[r2SCAN+rVV10] amorphous BN with sp² bonding, reaction B-N + NH3 → B-NH2 + H-N of one molecule with one B-N bond, at the barrier top, for one 1.48 Å bond chosen for a low TS, joining the attacked B (3 N neighbours) and the leaving N (3 B neighbours, at 102° and 143° to the bond) (remark: the glass is a bond-switching model; the highest of 2 saddles): distance from the attacked B to the leaving N = 2.00 Å, distance from the attacked B to the molecule's N = 1.58 Å, distance from the molecule's N to the transferred H = 1.02 Å, distance from the leaving N to the transferred H = 2.74 Å
[r2SCAN+rVV10] a free-standing (110) film of 8 cation layers cut from polar orthorhombic (Pca21) ZrO2, polar axis c, with 1 × (3 O replaced by 2 N) on each face per 37 Å² cell (remark: not checked against measurements; the k-mesh can miss a band edge): ionisation energy (mean of both faces) = 5.33 eV, electron affinity (mean of both faces) = 1.94 eV, calculated band gap (counting any surface states) = 3.39 eV
[r2SCAN + a Boltzmann size-effect model] CrB-type ScSi, (110)-oriented single crystal, current direction [001], completely diffuse boundary scattering at the surfaces (remark: not checked against measurements; its bulk resistivity comes from a calculation that missed its lab check): thin-film resistivity at 295 K (5 nm thick) = 12.2 μΩ cm, thin-film resistivity at 295 K (10 nm thick) = 10.4 μΩ cm, thin-film resistivity at 295 K (20 nm thick) = 9.50 μΩ cm
[LAK on r2SCAN geometries] amorphous indium-gallium oxide (1:2 In:Ga), O atom (bonded to 3 Ga; 2.84 Å from the defect) at an O vacancy (charge 0; the missing O was bonded to 2 In and 2 Ga; nearest metals Ga at 1.5 Å, In at 1.9 Å, In at 2.3 Å, Ga at 2.5 Å and Ga at 3.4 Å) (remark: such values missed their lab check; a learned potential made the glass): quadrupole coupling C_Q of ¹⁷O = 5.78 MHz